Computed values

Q: What does r2SCAN+rVV10 give for Hg1 K4 P2 [R-3m]?
A: The energy separation ΔE to the next valence band is 0.00 eV.